First-principles data

BaCa₂Cd (space group No. 63) was studied in GGA-PBEsol, where its lowest optical phonon at the zone centre (negative if imaginary) equals 47.90 cm⁻¹. Within GGA-PBEsol, TiGeSe₄O₁₂ (space group No. 2) (remark: doubtful) is found to have a hole mass (harmonic mean over directions) of 2.766 m_e. Ba₂BiTaO₆ (space group No. 148) was studied in evGW0@PBEsol, where its onset of strong absorption (10 per μm) equals 4.269 eV, its reflectance at 589 nm equals 14.75 %, its refractive index at 589 nm equals 2.247, its extinction coefficient at 589 nm equals 0.000, its refractive index at 193 nm equals 2.723 and its extinction coefficient at 193 nm equals 1.426. Within PET-OMat-S (machine-learned potential), Pt₆InSb (space group No. 123) is found to have an elastic constant C44 of 55.80 GPa, a Poisson's ratio (Hill average) of 0.386, a longitudinal speed of sound in a polycrystal of 3.758 km/s, a transverse speed of sound in a polycrystal of 1.618 km/s and an elastic Debye temperature of 212.7 K. Within GGA-PBEsol, Fe₃B (space group No. 62) (-1% (010) biaxial strain) is found to have a volume of 9.1 Å³/atom. Within GGA-PBEsol, Y2ScBiS6 (space group C2/m) is found to have a density of 4.783 g/cm³, a mean distance to the nearest neighbour of 2.642 Å, a lattice constant a of 12.23 Å, a lattice constant b of 3.720 Å, a lattice constant c of 9.540 Å and a β of the conventional cell of 93.44 °. Within optPBE-vdW, CoCuP (space group F-43m) is found to have an elastic constant C44 of 57.44 GPa, a Poisson's ratio (Hill average) of 0.354, a longitudinal speed of sound in a polycrystal of 5.770 km/s, a transverse speed of sound in a polycrystal of 2.744 km/s and an elastic Debye temperature of 393.8 K. Within GGA-PBEsol, Ba₂Sn₃Ge (space group No. 44) is found to have a formation energy of -0.55 eV/atom. Fe₇Pb (space group No. 139) was studied in r²SCAN, where its volume equals 13.2 Å³/atom. Au₂NiSn (space group No. 129) was studied in PET-OMat-S (machine-learned potential) (remark: without LO-TO splitting), where its highest zone-center phonon equals 186 cm-1. Within AM05, Co₃Pd₂Fe₃ (space group No. 156) is found to have a density of states within about 0.2 eV of the Fermi level of 1.248 states/eV per atom, a spin polarisation near the Fermi level of -68.15 % and a largest spin moment on one atom of 2.603 μB. Within r²SCAN-L, MgScPdNi (space group No. 216) is found to have a computed band gap of 0.00 eV. Within GGA-PBEsol, AsAlNSb (space group No. 156) (fixed InAlNSb cell) is found to have a density of states within about 0.2 eV of the Fermi level of 0.338 states/eV per atom. Within PBEsol+SOC, Mn₃Co₃Al₅Ge (space group No. 35) is found to have a density of states within about 0.4 eV of the Fermi level of 0.500 states/eV per atom, a largest spin moment on one atom of 2.437 μB and a largest orbital moment on one atom, in size of 0.026 μB. RuVCoGa (space group No. 216) was studied in r²SCAN-L, where its volume equals 12.8 Å³/atom. Within OFR2, BaAgPO₄ (space group No. 82) is found to have a volume of 18.4 Å³/atom.